crystal & space group & system & method & EA [eV] \\
\hline
CsHSi$_2$O$_5$ & Pnma, #62 & (011) facet, terminated by a half-occupied layer of H, with O beneath, from the bulk band edges & r2SCAN & 0.82 \\